At the GGA-PBEsol level, Ga-site Be (Be_Ga) (next to 3 As and 1 P) in ordered In0.25Ga0.75P0.25As0.75 in Pmm2 (substituted fraction x = 1/12) (remark: doubtful) shows a ΔE_sub of 0.61 eV.
According to SevenNet-0 (machine-learned potential), HfSnGe2O8 (100) in Cmmm (t_film = 9.7 Å) has an E_surf of 0.96 J/m2.